Computed values

VTiSi4 (010) surface (space group P21/m, monoclinic), 7.1 Å thick film by PBEsol -> work function 4.56 eV
AlAs (space group I-4m2, tetragonal), neutral Al-site vacancy, biaxially strained by -1% in the (001) plane, cell of 32 atoms by PBEsol (remark: doubtful) -> net spin moment of the cell 0.480 μB, largest spin moment on one atom 0.033 μB
CoNiGeSi3, (11-20) film, about 8 Å thick, with Ir for the outermost Co by PBE -> mean distance to the nearest neighbour 2.357 Å, height between the outermost atoms 6.380 Å, distance from a replaced site to the nearest atom of the rest of the film 2.397 Å
AlMnGe, slab cut parallel to the (100) plane, approx. thickness 8 Å, Hf instead of the outermost Mn by RPBE -> work function 3.00 eV